SevenNet-0 (machine-learned potential) predicts that ordered Nb3Al0.5Ga0.5 (Pm-3) has an energy of formation of -0.19 eV per atom.
r2SCAN+rVV10 predicts that SbB3N4 (Cm) (on the lattice of AlB3N4) has a calculated smallest direct gap of 1.359 eV.